Calculated properties

According to RPBE, interstitial H at the Σ3 (112)[1-10] symmetric tilt grain boundary in CsCl-type NiAl (1.24 solute atoms per nm²) (remark: not checked against measurements) has a segregation energy at the most favorable site relative to the corresponding bulk NiAl site, negative if segregating of -0.33 eV.